Simulation summary

Formula  Case  Theory  Electron mobility from full matrix elements, along the best axis [cm²/(V s)]  Weighted electron mobility, the mobility times the density-of-states mass to the power 3/2 [cm²/(V s)]  Momentum relaxation time of electrons [fs]  Acoustic phonons' share of the electrons' resistance, to the nearest 5% [%]  Electrons' density-of-states mass on HSE06's bands [mₑ]
antifluorite sodium oxide  carriers: electrons  PBEsol, with HSE06's band energies  100  23  22  0.0  0.38